low-density a-InGaZnO4 model with ρ = 5.53 g·cm⁻³, Zn atom (bonded to 4 O; 3.84 Å from the defect) at an O vacancy (charge +2; the missing O was bonded to 1 In and 3 Zn; nearest metals Zn at 2.1 Å, In at 2.2 Å, Zn at 2.7 Å, Zn at 2.8 Å and Ga at 3.3 Å); r²SCAN (remark: such values missed their lab check; a learned potential made the glass); quadrupole coupling C_Q of ⁶⁷Zn: -16.0 MHz; field-gradient asymmetry η: 0.61